Simulation summary

hydroxylated monoclinic HfO₂ (1̄11) facet with 2.3 terminal OH and 2.3 μ-OH groups per nm², surface Hf atom (bonded to 6 O, and to O of the adsorbate; 1.6 Å below the adsorbate-free surface's top heavy atom) beside the adsorbed product of the step Ru(chd)(CO)3 → Ru(chd)(CO)2* + CO (chd = 1,3-cyclohexadiene), adsorbate coverage of 0.76 per nm² by r2SCAN ΔSCF on r2SCAN+rVV10 geometries (remark: its lab check passed, but had no case like this; its calibration, in a metal, may not carry over; the product may have lower forms; less sure for a transition metal in a compound) => Hf 4f7/2 BE (vs. E_vac of the adsorbate-free surface, one-point calibration to experiment) 21.64 eV
OH-terminated α-cristobalite SiO₂(101) bearing 4.9 single Si–OH groups per square nanometer, Hf atom (in C6H19AlHfN3O2; bonded to O and 3 N) of the adsorbed product of the step Al-O-H* + Hf(NMe2)4 → Al-O-Hf(NMe2)3* + HNMe2 (earlier: AlMe3 monomer binds at O-H and loses Me as CH4, then H2O replaces the grafted group's Me with OH, releasing CH4 (twice)), adsorbate coverage of 0.61 per nm² by PBEsol ΔSCF on r2SCAN+rVV10 geometries (remark: its lab check passed, but had no case like this; its calibration, in a metal, may not carry over; the product may have lower forms; less sure for a transition metal in a compound) => Hf 4f7/2 BE (vs. E_vac of the adsorbate-free surface, one-point calibration to experiment) 20.53 eV
β-Si₃N₄(0001) surface with 6.0 NH₂ and 6.0 NH groups per nm², Hf atom (in Cl2H3HfN2; bonded to 2 N and 2 Cl, and to 4 N of the surface) of the adsorbed product of the step N-HfCl3* + N2H4 → N-HfCl2(NHNH2)* + HCl (earlier: HfCl4 binds at N-H and loses Cl as HCl), adsorbate coverage of 0.67 per nm² by HSE06 ΔSCF on r2SCAN+rVV10 geometries (remark: its lab check passed, but had no case like this; its calibration, in a metal, may not carry over; the product may have lower forms; less sure for a transition metal in a compound) => Hf 4f7/2 BE (vs. E_vac of the adsorbate-free surface, one-point calibration to experiment) 19.96 eV
bare Ru(0001), Hf atom (bonded to 4 I, and to 3 Ru of the surface) of intact adsorbed HfI4, coverage 0.99 per nm² by RPBE ΔSCF on r2SCAN+rVV10 geometries (remark: its lab check passed, but had no case like this; partly dissociated, with a bond stretched by over 18%; its calibration, in a metal, may not carry over; less sure for a transition metal in a compound) => Fermi-referenced Hf 4f7/2 XPS binding energy calibrated to a single measured peak 15.03 eV
gaseous tetrakis(tert-butoxo)hafnium (Hf(OtBu)4), Hf atom (bonded to 4 O), one molecule in free space by PBEsol ΔSCF on r2SCAN+rVV10 geometries (remark: its lab check passed, but lacked some of these elements; its calibration, in a metal, may not carry over; less sure for a transition metal in a compound) => E_B(Hf 4f7/2) (E_vac = 0, calibrated to one experimental line) 20.77 eV